Pb4MgSe3S2 in P1; DFT (r2SCAN); heat of formation: -0.82 eV per atom
NaAu3TiTe4 in P-43m; hybrid DFT (HSE06); heat of formation: -0.52 eV per atom
PdSbF6 in Fm-3m; WC; heat of formation: -1.72 eV per atom
Rh3Pd in P4/mmm; BLYP (remark: doubtful: it includes the strain energy of another functional's geometry); heat of formation: 0.11 eV per atom
MoZn3 in Pm-3m; PET-OMat-S (machine-learned potential); heat of formation: -0.03 eV per atom
Pt5S3Se5Te2 in P3m1; r2SCAN+rVV10 (remark: doubtful: it includes the strain energy of another functional's geometry); heat of formation: -0.42 eV per atom
In3SbTe2 in Immm; r2SCAN+SOC (remark: doubtful: it includes the strain energy of another functional's geometry); heat of formation: -0.31 eV per atom
YMnPdSi2 in I-4m2; hybrid DFT (HSE06) (remark: doubtful: it includes the strain energy of another functional's geometry); heat of formation: -0.49 eV per atom
Sn3Ge3Si in Cm; PET-MAD-S 1.6 (machine-learned potential); heat of formation: 0.07 eV per atom
ScAl5As5Se in P1; SOGGA; heat of formation: -0.44 eV per atom
RbKCdO2 in I4mm; hybrid DFT (HSE06); heat of formation: -1.05 eV per atom
Al3In5O12 in Imm2; DFT-PBEsol; heat of formation: -1.97 eV per atom
LaY5Sn3N2 in Imm2; SevenNet-0 (machine-learned potential); heat of formation: -1.08 eV per atom
WRh2 in I41/amd; PET-MAD-S 1.6 (machine-learned potential); heat of formation: -0.19 eV per atom
Y8CoAu2 in C2/m; PET-OMat-S (machine-learned potential); heat of formation: -0.37 eV per atom
Y2CuO4 in Cmce; DFT-PBEsol; heat of formation: -2.77 eV per atom
Sc4S in R-3m; hybrid DFT (HSE06) (remark: doubtful: it includes the strain energy of another functional's geometry); heat of formation: -0.77 eV per atom
BaCa3Zn2N2Sb2 in Pm; MACE-MPA-0 (machine-learned potential); heat of formation: -0.76 eV per atom
NbNi4Ag in F-43m; DFT-PBEsol; heat of formation: -0.18 eV per atom
WRuO4 in Cmmm; rev-vdW-DF2 (remark: doubtful: it includes the strain energy of another functional's geometry); heat of formation: -1.68 eV per atom
TiFeSi in Pnma; MACE-MPA-0 (machine-learned potential); heat of formation: -0.73 eV per atom
Pd4Au3In2 in C2/m; OFR2; heat of formation: -0.37 eV per atom
Sc6HfZrO2 in Cm; MACE-MPA-0 (machine-learned potential); heat of formation: -1.23 eV per atom
VSn2Se6 in R-3; HSE06+D3(BJ) (remark: not the ground state; doubtful: it includes the strain energy of another functional's geometry); heat of formation: -0.43 eV per atom
Ni2SnSb in Pbcm; PET-OMat-S (machine-learned potential); heat of formation: -0.27 eV per atom
Cs2HgF6 in Fm-3m; DFT (r2SCAN); heat of formation: -1.95 eV per atom
Pd3NiSe8 in C2/m, 2D form, 1 layer; HSE06+D3(BJ) (remark: doubtful: it includes the strain energy of another functional's geometry); heat of formation: -0.11 eV per atom
CdHgZn2Te4 in Cm; DFT (r2SCAN); heat of formation: -0.45 eV per atom
TiTaNbIr in F-43m; DFT (LDA) (remark: doubtful: it includes the strain energy of another functional's geometry); heat of formation: -0.50 eV per atom
CsNa2F3 in Immm; hybrid DFT (HSE06); heat of formation: -2.75 eV per atom
Ta2Nb2CN3 in P-3m1; DFT-PBEsol; heat of formation: -0.99 eV per atom
Sc6In2O in Fm-3m; WC (remark: doubtful: it includes the strain energy of another functional's geometry); heat of formation: -1.05 eV per atom